DFT results

crystal & symmetry & system & method & result \\
\hline
Mo$_{2}$V$_{6}$Nb & #12 & - & DFT (PBEsol) & lowest zone-center optical phonon frequency (negative if imaginary) 86.88 cm⁻¹ \\
IrThSi$_{3}$ & #107 & (100) facet, t$_{film}$ = 8.5 Å & DFT (r2SCAN) & average nearest-neighbor distance ⟨d$_{NN}$⟩ 2.499 Å; film thickness (nucleus to nucleus) 6.595 Å; smallest interatomic separation 2.287 Å \\